Computed values

Formula  Space group  System  Functional  Remark  top zone-centre optical mode [cm⁻¹]
MgPtO3  Cmcm  -  DFT (PBEsol)  without LO-TO splitting  704
CuIn2AsSe2  I-4m2  (001) in-plane biaxial strain of -1.5%  BEEF-vdW  without LO-TO splitting  212
Ba3Ca2Bi2O2  P-4m2  in the unit cell of Sr3Ca2Bi2O2  MACE-MPA-0 (machine-learned potential)  without LO-TO splitting  366
Zr2S  P63/mmc  -  GFN1-xTB (tight binding)  without LO-TO splitting  158
NbW2Mo9  Immm  (010) in-plane biaxial strain of +0.75%  PET-OMat-S (machine-learned potential)  without LO-TO splitting  254
Al7As2Sb5  R3m  -  HSE06 hybrid DFT  without LO-TO splitting  370
MnIn  P6/mmm  -  DFT (PBEsol)  without LO-TO splitting  251
η-Ti3N2  -  -  r2SCAN meta-GGA  without LO-TO splitting  545
Sn2Si7C  R3m  (0001) in-plane biaxial strain of -1.5%  r2SCAN meta-GGA  without LO-TO splitting  724
MgCd3Zn2Se6  P3m1  -  PET-OMat-S (machine-learned potential)  without LO-TO splitting  293
Ir3Ga2Al  P4/mmm  -  optB88-vdW  without LO-TO splitting  360
CdAlNO  Pmc21  -  r2SCAN meta-GGA  without LO-TO splitting  741